DFT results

layered hexagonal (held flat) AlN with Mg on 16.7% of the cation sites and Hf on 16.7% of the cation sites, clamped to the wurtzite phase's (0001) plane at -1% biaxial strain, one quasi-random Al32Mg8Hf8N48 cell
functional: r²SCAN+rVV10
cell volume normalized per cation site: 20.29 Å3
c/a ratio: 1.425
half the trace of the in-plane stress tensor (tensile positive): -32.5 GPa